Computed values

1. SnIn4Te5(100) surface (I4/mmm), 8.8 Å thick film: r²SCAN surface energy γ 0.25 J m-2
2. In4MnMgSe8 (R3m), selenium-site bismuth (next to 3 In and 1 Mg), 1 in every 16 substituted: r²SCAN (remark: not the ground state) substitution energy E_sub 2.61 eV